Within r²SCAN, the orthorhombic BaNiGe(1 0 0) surface (Pnma, no. 62) (terminated by BaGe over Ni) is found to have a surface energy γ of 0.8 J/m².

Within r²SCAN, the orthorhombic LaZn2Al(0 1 0) surface (Cmcm, no. 63) (terminated by La over 2 Zn) is found to have a WF of 3.1 eV.

The point defect N_O in orthorhombic Mg2OSe (Pmmn, no. 59) was studied in HSE06 (remark: further charges may be stable), where its E(+/-) - E_VBM equals 0.67 eV and its E_CBM - E(+/-) equals 2.90 eV.

A chemically disordered alloy of Ta0.767Ti0.233C (Fm-3m, no. 225) was studied in r²SCAN, where its ΔH_f equals -0.8 eV per atom.

Within r2SCAN with HSE06 band edges, the point defect V_Si in zinc blende Ge0.5Si0.5 (at the chemical potential limit most favorable to the defect) is found to have a midgap formation energy of 2.93 eV.

the tetragonal zinc silicate(0 0 1) surface (I-42d, no. 122) (terminated by 2 O over a half layer of Zn and Si, from the bulk band edges) was studied in HSE06, where its E_vac − E_VBM equals 8.5 eV.

Within r2SCAN with HSE06 band edges, F on O's site in RbYO2 (R-3m) is found to have an E(+/0) - E_VBM of 5.12 eV and an E_CBM - E(+/0) of 0.04 eV.

Within r²SCAN, tetragonal Cr3P (I-4, no. 82) is found to have a magnetic moment of 0.0 μ_B/atom.